single P adatom on the Mo(100) surface / PBEsol / shortest distance to an Mo atom at the transition state of the lowest-barrier hop 2.32 Å / transition-state height above the clean surface's topmost atom, for the lowest-barrier hop 0.82 Å / net Bader charge at the saddle point of the lowest-energy hopping path -0.79 e / abs(μ_spin) on the adatom (Hirshfeld, easiest-hop saddle) 0.00 Bohr magnetons